DFT results

| Compound | System | Theory | Remark | Result |
|---|---|---|---|---|
| the aqueous cleavage of the Si-O bond of SiF3-OSiH3 (a cluster model of SiO2) by H3PO4 | 4 further explicit waters, etchant at 1 mol/L, associative path | r2SCAN-D4/SMD//B3LYP-D4 | this method missed its lab check | Gibbs energy of the reactant complex relative to the separated reactants (25 °C) 16.6 kJ/mol; Gibbs energy of the first transition state relative to the separated reactants (Si-O forms, 25 °C) 18.2 kJ/mol; Gibbs energy of the first intermediate relative to the separated reactants (adduct, 25 °C) -5.0 kJ/mol; Gibbs energy of the second transition state relative to the separated reactants (Si-O forms, 25 °C) 28.8 kJ/mol; Gibbs energy of the second intermediate relative to the separated reactants (adduct, 25 °C) 3.3 kJ/mol; Gibbs energy of the third intermediate relative to the separated reactants (adduct, 25 °C) 14.1 kJ/mol |
| hydrolytic cleavage of the germanium–silicon bond of the SiGe model compound GeH2(SiH3)-SiH3 by H2O in an aqueous medium | 1 further explicit water, in pure water, direct path with no adduct | ωB97M-V/SMD//B3LYP-D4 | this method missed its lab check | Gibbs energy of the reactant complex relative to the separated reactants (25 °C) 18.1 kJ/mol; Gibbs energy of the transition state relative to the separated reactants (Ge-O forms, Ge-Si breaks and H transfer, 25 °C) 207.6 kJ/mol; Gibbs energy of the product complex relative to the separated reactants (25 °C) 26.7 kJ/mol |
| the aqueous cleavage of the Si-O bond of Si(OSiH3)2(OH)-OH (a cluster model of SiO2) by two HF | 3 further explicit waters, etchant at 1 mol/L, its parts already together, associative path | ωB97M-V/C-PCM//B3LYP-D4 | this method missed its lab check | Gibbs energy of the reactant complex relative to the separated reactants (25 °C) 39.2 kJ/mol; Gibbs energy of the first transition state relative to the separated reactants (Si-F forms and H transfer, 25 °C) 69.9 kJ/mol; Gibbs energy of the first intermediate relative to the separated reactants (adduct, 25 °C) 53.0 kJ/mol; Gibbs energy of the second intermediate relative to the separated reactants (adduct, 25 °C) 29.4 kJ/mol; Gibbs energy of the third transition state relative to the separated reactants (Si-O breaks, 25 °C) 34.3 kJ/mol; Gibbs energy of the product complex relative to the separated reactants (25 °C) 9.2 kJ/mol |
| aqueous Si-O bond cleavage by the HF + H3O⁺ pair in the silylated oxide or low-k film cluster model Si(CH2CH2CF3)(CH3)2-OSiH3 | 3 further explicit waters, etchant at 1 mol/L, its parts already together, direct path with no adduct | ωB97M-V/C-PCM//B3LYP-D4 | this method missed its lab check | Gibbs energy of the reactant complex relative to the separated reactants (25 °C) 39.1 kJ/mol; Gibbs energy of the transition state relative to the separated reactants (Si-F forms, Si-O breaks and 3 H transfers, 25 °C) 85.7 kJ/mol; Gibbs energy of the product complex relative to the separated reactants (25 °C) 15.4 kJ/mol |